In the lab, unstrained Pt (fcc, Fm-3m) shows a plasma energy of 5.15 eV (optical). With GGA-PBEsol, we obtain for fcc platinum (under biaxial strain of +1% in the (110) plane) a density of electronic states g(E) within roughly 0.2 eV on either side of the Fermi level of 1.779 states/eV per atom, a ⟨v_F⟩ of 4.325 10⁵ m/s, a direction-averaged Drude plasma frequency of 8.790 eV, a bulk resistivity × MFP, directional mean of 3.486 10⁻¹⁶ Ω m², an E(ε) − E(0) of 3.249 meV atom⁻¹ and an average in-plane normal stress (+ tensile, − compressive) of 3.547 GPa.